Calculated properties

HSE06 predicts that SiP2O7 [P-1] has a calculated band gap of 8.0 eV.
HSE06 gives Sr2Co3O8 [P-1] a calculated band gap of 2.6 eV.
HSE06 predicts that SrCu4P2 [P42/mnm] has a calculated band gap of 0.0 eV.
r²SCAN gives AgCuLa<sub>2</sub>O<sub>2</sub>Se<sub>2</sub> [P-4m2, #115] a calculated band gap of 1.7 eV.
HSE06 gives Fe<sub>4</sub>Ir<sub>3</sub>Rh [Pmmm, #47] a calculated band gap of 0.0 eV.
HSE06 gives Sr2AuP [Fm-3m] a calculated band gap of 0.9 eV.
HSE06 predicts that C24H30N8O6S2 [P-1] has a calculated band gap of 2.4 eV.
HSE06 gives V2(PO4)3 [P21/c] a calculated band gap of 2.0 eV.
r2SCAN+rVV10 predicts that Y4BeI5 [C2/m] has a calculated band gap of 0.0 eV.
HSE06 predicts that Ag<sub>2</sub>I<sub>4</sub>KLi [I222, #23] has a calculated band gap of 2.3 eV.
HSE06 gives AsBa<sub>2</sub>Li<sub>2</sub>P [P-6m2, #187] a calculated band gap of 1.6 eV.
HSE06 predicts that Rb2LiYbCl6 [Fm-3m] has a calculated band gap of 3.5 eV.
HSE06 gives C15H14N2O2 [P-1] a calculated band gap of 4.4 eV.
r²SCAN gives Hf<sub>3</sub>Se [I-4, #82] a calculated band gap of 0.0 eV.
HSE06 gives AsO<sub>25</sub>Ta<sub>9</sub> [I-4, #82] a calculated band gap of 4.4 eV.
r²SCAN predicts that TbNbO4 [C2/c] (remark: 4f levels left out) has a calculated band gap of 4.2 eV.
HSE06 gives ScNbIr2Bi2 [Pmn21] a calculated band gap of 0.8 eV.
HSE06 predicts that F<sub>8</sub>SrTl<sub>2</sub>U [Pmmm, #47] has a calculated band gap of 3.5 eV.
HSE06 gives CaGeTe2 [Pm] a calculated band gap of 1.3 eV.
HSE06 predicts that Ba<sub>2</sub>STe [P6<sub>3</sub>/mmc, #194] has a calculated band gap of 2.3 eV.
HSE06 gives Ba<sub>2</sub>CrLuO<sub>6</sub> [Fm-3m, #225] a calculated band gap of 1.8 eV.
r²SCAN gives CeOPRe [P4/nmm, #129] a calculated band gap of 0.0 eV.
r²SCAN predicts that In<sub>2</sub>Ir<sub>3</sub>Ta [P4/mmm, #123] has a calculated band gap of 0.0 eV.
r2SCAN+rVV10 gives C<sub>26</sub>H<sub>18</sub>Cl<sub>6</sub>FeN<sub>10</sub>S<sub>2</sub> [P-1, #2] a calculated band gap of 1.4 eV.